DFT results

CdZn₂TeSe₂ in Cc, No. 9, light: lamp, lifetime: 1, gap: HSE06, bands: semilocal by AMSET (on r2SCAN's bands) => mobility of electrons in the cell 534.6 cm²/(V s), mobility of holes in the cell 42.7 cm²/(V s)